W(NtBu)2(NMe2)2 adsorbed on α-cristobalite SiO2(101) with 4.9 single silanols per nm², adsorbed without dissociation, 0.61/nm² by r2SCAN+rVV10 (remark: this method missed its lab check) → adsorption energy (negative if bound) -1.10 eV
CH₃CH₂CH₃(ads) on CoSi(100) with Co/Si termination by RPBE//rev-vdW-DF2 (remark: the same calculation in rev-vdW-DF2 missed its lab check) → adsorption energy E_ads (negative = bound) 0.13 eV, formation energy (reference species: CH₄(g), H₂(g)) 1.73 eV
hydrogen adatom on the clean InAs (110) surface, at an adsorbate coverage of 0.64 per square nanometre by rev-vdW-DF2//r2SCAN+rVV10 (remark: the same calculation in r2SCAN+rVV10 missed its lab check) → adsorption energy (negative if bound) -1.90 eV, adsorption energy referenced to half a gas-phase H₂ molecule 0.53 eV
SiH3I adsorbed on Si/Ti-terminated C54-TiSi2(131) (axes a < b < c) by r2SCAN+rVV10//rev-vdW-DF2 (remark: the same calculation in rev-vdW-DF2 missed its lab check; some starts fell apart, so it may be short-lived) → adsorption energy E_ads (negative = bound) -1.78 eV, formation energy taking SiH₄(g), HI(g) and H₂(g) as reference states -2.47 eV
EtNH2 adsorbed on bare anatase TiO2(101), adsorbed without dissociation, 0.86/nm² by rev-vdW-DF2//r2SCAN+rVV10 → adsorption energy (negative if bound) -1.36 eV
EtOH adsorbed on hydroxylated monoclinic HfO2(-111), with 2.3 terminal OH, 2.3 bridging OH and 2.3 H2O per nm², adsorbed without dissociation, 0.76/nm² by RPBE-D3//r2SCAN+rVV10 (remark: not checked against measurements) → adsorption energy (negative if bound) -0.96 eV
N2H4 adsorbed on Mo(110) precovered with 5.3 Cl per nm², 1.12 nm² cell by optB88-vdW//rev-vdW-DF2 (remark: the same calculation in rev-vdW-DF2 missed its lab check on clean surfaces) → adsorption energy E_ads (negative = bound) -1.38 eV, change in adsorption energy relative to the clean surface (positive = weaker binding) 0.33 eV
H₂S on rutile GeO₂(110) with a fluorinated surface of 5.6 terminal and 5.6 bridging F per nm², adsorbed without dissociation, 0.93/nm² by HSE06-D3//r2SCAN+rVV10 (remark: not checked against measurements; depends on the slab's thickness) → adsorption energy (negative if bound) -0.28 eV
Ta((CH3)3CN)(N(CH3)2)3 adsorbed on N-terminated ε-TaN(10-11) by r2SCAN+rVV10//rev-vdW-DF2 (remark: the same calculation in rev-vdW-DF2 missed its lab check; some starts fell apart, so it may be short-lived) → adsorption energy E_ads (negative = bound) -4.59 eV, formation energy w.r.t. Ta(s) + CH₄(g) + NH₃(g) + H₂(g) 4.28 eV
Br₂ on a Si(100)-(2×1) slab whose dimer atoms each carry one Cl, adsorbed without dissociation, 0.85/nm² by RPBE-D3//r2SCAN+rVV10 (remark: not checked against measurements) → adsorption energy (negative if bound) -0.17 eV
HexSH adsorbed on bare W(110), adsorbed without dissociation, 0.88/nm² by vdW-DF2 (remark: the same calculation in r2SCAN+rVV10 missed its lab check; at best metastable, as a reacted form is lower in r2SCAN+rVV10) → adsorption energy (negative if bound) -1.25 eV
CH₃ on the (0001) surface of ruthenium by r2SCAN+rVV10//rev-vdW-DF2 (remark: the same calculation in rev-vdW-DF2 missed its lab check) → adsorption energy E_ads (negative = bound) -2.46 eV, formation energy (reference species: CH₄(g), H₂(g)) -0.12 eV
CH₃CHCO on the (0001) surface of cobalt by RPBE//rev-vdW-DF2 (remark: the same calculation in rev-vdW-DF2 missed its lab check) → adsorption energy E_ads (negative = bound) -0.40 eV, formation energy taking CH₄(g), H₂O(g) and H₂(g) as reference states 4.32 eV
NH₃ adsorbed on single-layer MoSe₂ without a substrate, adsorbed without dissociation, 0.66/nm² by ωB97M-V//r2SCAN+rVV10 (remark: not checked against measurements) → adsorption energy (negative if bound) -0.19 eV
HF adsorbate on a fluorinated m-ZrO₂(1̄11) slab, 18.0 F atoms/nm², adsorbed without dissociation, 0.75/nm² by r2SCAN+rVV10 (remark: not checked against measurements; the surface is metastable, as it has a lower form) → adsorption energy (negative if bound) -0.78 eV
enol form of acetylacetone adsorbed on the clean Cu₂O(111) surface, adsorbed without dissociation, 0.81/nm² by ωB97M-V//r2SCAN+rVV10 → adsorption energy (negative if bound) -1.69 eV
TiCp2Me2 adsorbed on bare Cu(111), adsorbed without dissociation, 1.14/nm² by rev-vdW-DF2 (remark: the same calculation in r2SCAN+rVV10 missed its lab check) → adsorption energy (negative if bound) -0.75 eV
MoCl5 adsorbed on bare monoclinic WO3(001), coverage 0.92 per nm², intact by rev-vdW-DF2//r2SCAN+rVV10 (remark: not checked against measurements) → adsorption energy (negative if bound) -1.18 eV
TaCl₅ adsorbed on the (101̄2) facet of TaSi₂ with Si as the terminating layer by r2SCAN+rVV10//rev-vdW-DF2 (remark: the same calculation in rev-vdW-DF2 missed its lab check) → adsorption energy E_ads (negative = bound) -1.86 eV, reaction energy of formation from solid tantalum, gaseous HCl and gaseous H₂ -6.02 eV
AlMe2Cl adsorbed on hydroxylated bixbyite Y2O3(111), with 3.1 bridging OH per nm², adsorbed without dissociation, 0.52/nm² by rev-vdW-DF2//r2SCAN+rVV10 (remark: not checked against measurements; counts from the monomer, though the vapour can be largely dimers) → adsorption energy (negative if bound) -2.97 eV
H₂S/diamond(111) with 1 ML of H atop the surface C atoms, adsorbed without dissociation, 1.14/nm² by RPA+rSE@PBEsol//r2SCAN+rVV10 (remark: not checked against measurements) → adsorption energy (negative if bound) -0.14 eV
AlMe2Cl adsorbed on hydroxylated α-Al2O3(0001), with 5.1 terminal OH and 5.1 bridging OH per nm², adsorbed without dissociation, 0.73/nm² by ωB97M-V//r2SCAN+rVV10 (remark: not checked against measurements; counts from the monomer, though the vapour can be largely dimers) → adsorption energy (negative if bound) -1.85 eV
SiMe3(NMe2) adsorbed on a free monolayer of h-BN, adsorbed without dissociation, 0.74/nm² by HSE06-D3//r2SCAN+rVV10 (remark: not checked against measurements) → adsorption energy (negative if bound) -0.55 eV
Zr(NMe2)4 adsorbed on bare NiAl(110), adsorbed without dissociation, 1.08/nm² by rev-vdW-DF2 (remark: the same calculation in r2SCAN+rVV10 missed its lab check) → adsorption energy (negative if bound) -2.26 eV